gas-phase reaction [GaH2Et]2 → 2 GaH2Et
functional: a collision-limit estimate on ωB97M-V//PBE0-D3(BJ)
remark: not checked against measurements
log10 of an upper bound on the high-pressure rate constant in s⁻¹ (200 °C): 8.8
log10 of an upper bound on the high-pressure rate constant in s⁻¹ (300 °C): 10.7
log10 of an upper bound on the high-pressure rate constant in s⁻¹ (400 °C): 12.1

gas-phase reaction Si(OMe)3(SH) → Si(OMe)3 + SH
functional: a collision-limit estimate on r2SCAN-D4//PBE0-D3(BJ)
remark: not checked against measurements
log10 of an upper bound on the high-pressure rate constant in s⁻¹ (200 °C): -24.9
log10 of an upper bound on the high-pressure rate constant in s⁻¹ (300 °C): -17.5
log10 of an upper bound on the high-pressure rate constant in s⁻¹ (400 °C): -12.3

the gas-phase reaction Mg(OiPr)2 → Mg(OiPr) + OiPr
functional: a collision-limit estimate on ωB97M-V//PBE0-D3(BJ)
remark: not checked against measurements
log10 of an upper bound on the high-pressure rate constant in s⁻¹ (200 °C): -25.4
log10 of an upper bound on the high-pressure rate constant in s⁻¹ (300 °C): -17.6
log10 of an upper bound on the high-pressure rate constant in s⁻¹ (400 °C): -12.2

gas-phase reaction MoF(OH)4 → Mo(OH)4 + F
functional: a collision-limit estimate on PBE0-D3(BJ)
remark: not checked against measurements
log10 of an upper bound on the high-pressure rate constant in s⁻¹ (200 °C): -30.6
log10 of an upper bound on the high-pressure rate constant in s⁻¹ (300 °C): -22.1
log10 of an upper bound on the high-pressure rate constant in s⁻¹ (400 °C): -16.2

gas-phase reaction TiCp(OH)3 → TiCp(OH)2 + OH
functional: a collision-limit estimate on CCSD(T)//PBE0-D3(BJ)
remark: not checked against measurements
log10 of an upper bound on the high-pressure rate constant in s⁻¹ (200 °C): -25.7
log10 of an upper bound on the high-pressure rate constant in s⁻¹ (300 °C): -18.1
log10 of an upper bound on the high-pressure rate constant in s⁻¹ (400 °C): -12.8

gas-phase reaction GaMeF2 → GaF2 + Me
functional: a collision-limit estimate on ωB97M(2)//PBE0-D3(BJ)
remark: not checked against measurements
log10 of an upper bound on the high-pressure rate constant in s⁻¹ (200 °C): -18.4
log10 of an upper bound on the high-pressure rate constant in s⁻¹ (300 °C): -12.1
log10 of an upper bound on the high-pressure rate constant in s⁻¹ (400 °C): -7.6

gas-phase reaction CoF3 → CoF2 + F
functional: a collision-limit estimate on r2SCAN-D4//PBE0-D3(BJ)
remark: not checked against measurements; the program warned about an electronic state
log10 of an upper bound on the high-pressure rate constant in s⁻¹ (200 °C): -22.2
log10 of an upper bound on the high-pressure rate constant in s⁻¹ (300 °C): -15.5
log10 of an upper bound on the high-pressure rate constant in s⁻¹ (400 °C): -10.8

gas-phase reaction ScCl2 → ScCl + Cl
functional: a collision-limit estimate on PBE0-D3(BJ)
remark: not checked against measurements; a ground state's spin is unsure
log10 of an upper bound on the high-pressure rate constant in s⁻¹ (200 °C): -39.6
log10 of an upper bound on the high-pressure rate constant in s⁻¹ (300 °C): -30.1
log10 of an upper bound on the high-pressure rate constant in s⁻¹ (400 °C): -23.3